{"compound": "Mo3Sb4AsTe2", "space_group": "I4/mmm", "system": "(211) surface", "method": "r2SCAN+rVV10", "surface formation energy [J m⁻²]": 1.27}
{"compound": "MoRe", "space_group": "No. 221", "method": "isotropic Eliashberg theory in r2SCAN", "isotropic Eliashberg Tc (r2SCAN) [K]": 18.0, "measured": "MoRe (D8b, P42/mnm): superconducting temperature 7.8 K"}
{"compound": "Cu3Ag", "space_group": "No. 129", "method": "r2SCAN", "transport spin polarization (negative if minority spins dominate) [%]": 0.00, "lowest plasma frequency ωp along any direction [eV]": 8.38, "maximum plasma frequency over all directions [eV]": 8.73, "ρ × λ [10⁻¹⁶ Ω m²]": 7.7, "best-axis ρλ product [10⁻¹⁶ Ω m²]": 7.3, "resistivity–mean free path product along the least favorable axis [10⁻¹⁶ Ω m²]": 8.6}
{"compound": "CaSnTe2(110) surface", "space_group": "No. 129", "method": "r2SCAN+rVV10", "surface formation energy [J m⁻²]": 0.38}
{"compound": "HfTa2C3", "space_group": "No. 71", "method": "Meep, on r2SCAN", "contrast for dense lines and spaces on the mask [%]": 96.2, "two-pitch best-focus delta of the mask [nm]": 5.9}
{"compound": "K3V5O14 (potassium pentavanadate)", "space_group": "No. 2", "method": "HSE06", "calculated direct gap Eg^dir [eV]": 3.72}
{"compound": "K2AsP", "space_group": "No. 19", "method": "r2SCAN+rVV10", "ΔHf [eV/atom]": -0.57}
{"compound": "LiGa3As2Se2", "space_group": "No. 115", "method": "r2SCAN+rVV10", "ΔHf [eV/atom]": -0.73}
{"compound": "Ti3SnO", "space_group": "No. 63", "method": "the bands' velocities (r2SCAN, with PBEsol's spin-orbit correction)", "unscreened free-carrier plasma energy (r2SCAN meta-GGA, any SOC correction included) [eV]": 3.22}
{"compound": "Cs4Mg3Br4Cl6", "space_group": "No. 139", "method": "HSE06", "calculated direct gap Eg^dir [eV]": 5.19, "calculated band gap with SOC [eV]": 4.87}
{"compound": "Au2Cd3", "space_group": "No. 164", "method": "r2SCAN+rVV10", "D_calc [g/cc]": 11.68, "energy above the convex hull of competing phases [meV per atom]": 11, "cohesive energy of the solid [eV/atom]": 2.52, "D(EF) [per eV per atom]": 0.33}
{"compound": "AgTe3", "space_group": "No. 229", "method": "r2SCAN+rVV10", "ωp (E ∥ a) [eV]": 6.58, "Drude plasma frequency for E ∥ b [eV]": 6.58, "plasma frequency ωp along c [eV]": 6.58, "maximum plasma frequency over all directions [eV]": 6.58}
{"compound": "KPtBi", "space_group": "No. 187", "method": "r2SCAN+rVV10", "G-modulus [GPa]": 11, "E-modulus [GPa]": 30}
{"compound": "Cd2GaAsS2", "space_group": "No. 36", "method": "r2SCAN+rVV10", "ΔHf [eV/atom]": -0.66}
{"compound": "GaN (gallium mononitride)", "method": "r2SCAN", "ΔHf [eV/atom]": -0.65, "measured": "formation enthalpy -37.7 kcal/mol (N2 equilibrium pressure)"}
{"compound": "Ti3TaFe2NiIrAs4", "space_group": "No. 25", "method": "HSE06", "calculated electronic band gap [eV]": 1.00}
{"compound": "ScAlGe", "space_group": "No. 63", "method": "r2SCAN", "ΔHf [eV/atom]": -0.64}
{"compound": "YTa3S6", "space_group": "No. 182", "system": "temperature: 900, bands: hse06, carriers: holes, doping: 19", "method": "phonons at Γ and the response to a field (r2SCAN+rVV10)", "static permittivity entered in the AMSET transport calculation": 14.0, "polar phonon effective energy ħω_eff [meV]": 29}
{"compound": "NbTe2 (niobium(IV) telluride)", "space_group": "No. 12", "system": "spin-orbit: if heavy", "method": "Eliashberg theory (on r2SCAN's linear response, with PBEsol's spin-orbit correction)", "Tc (iso. Eliashberg, r2SCAN, incl. any SOC correction) [K]": 2.3, "anisotropic Eliashberg Tc (r2SCAN, with any spin-orbit correction) [K]": 2.9, "r2SCAN electron-phonon coupling constant λ including any spin-orbit correction": 0.64, "logarithmic moment ω_log of the Eliashberg spectral function at the r2SCAN level, after any spin-orbit correction [meV]": 11.1, "linear specific heat coefficient γel (r2SCAN, incl. any SOC correction) [mJ/(mol K²)]": 6.12, "r2SCAN London penetration depth λL in the clean limit, including any SOC correction [nm]": 99}
{"compound": "K4PbGe3", "space_group": "No. 82", "method": "Boltzmann equation in r2SCAN", "off-diagonal share of κ_lat at 300 K with the r2SCAN meta-GGA [%]": 53, "r2SCAN Boltzmann-transport lattice thermal conductivity anisotropy (highest/lowest direction) at 300 K": 1.13, "300 K lattice thermal conductivity (LTC) in the lowest-κ direction from r2SCAN Boltzmann transport calculations [W/mK]": 0.28, "average frequency-normalised phonon broadening at 300 K at the r2SCAN level [%]": 6.3, "average κL at 300 K (BTE, r2SCAN) [W/mK]": 0.30}
{"compound": "Sr2CoO2I2", "space_group": "I4/mmm", "method": "r2SCAN+U+rVV10", "G-modulus [GPa]": 25, "E-modulus [GPa]": 61}
{"compound": "Al4O3(AsO4)2", "space_group": "No. 2", "method": "r2SCAN+D4", "atomic volume [A^3/atom]": 13.2}
{"compound": "Mn2Al3Ge", "space_group": "No. 4", "method": "r2SCAN", "magnetization M [μB per atom]": 0.00}
{"compound": "LaCd9Zn2", "space_group": "No. 141", "method": "r2SCAN", "frequency of the lowest-lying optical mode [cm-1]": 27, "highest Γ-point phonon frequency without LO–TO splitting [cm-1]": 171, "ν(La) for oscillation in unison with its own images [cm-1]": 76}